First-principles data

[r2SCAN molecular dynamics] bare germanium (100) with p(2×2) dimer buckling, recoil ejection of Ge from the surface, single trajectory, 6.674 eV recoil of the topmost Ge atom along the outward surface normal, 3 Ge–Ge bonds to the substrate, cell area 1.28 nm², T = 0 K: force pulling the Ge back (at 144.48 fs) = 0.55 eV/Å, force pulling the Ge back (at 177.44 fs) = 0.38 eV/Å, force pulling the Ge back (at 224.69 fs) = 0.19 eV/Å
[r2SCAN molecular dynamics] bare Si0.5Ge0.5(100), with buckled dimers (p(2×2)), recoil ejection of Ge from the surface, kick along the outward normal to the Ge atom, which has 1 Ge-Ge and 2 Ge-Si bonds to the surface and lies 0.01 Å below the highest atom, 1.22 nm² cell at 0 K, one trajectory after a recoil of 7.778 eV: force pulling the Ge back (at 13.09 fs) = 2.67 eV/Å, force pulling the Ge back (at 24.03 fs) = 3.31 eV/Å, force pulling the Ge back (at 39.16 fs) = 2.83 eV/Å, force pulling the Ge back (at 57.35 fs) = 1.82 eV/Å, force pulling the Ge back (at 74.98 fs) = 1.35 eV/Å, force pulling the Ge back (at 98.53 fs) = 1.11 eV/Å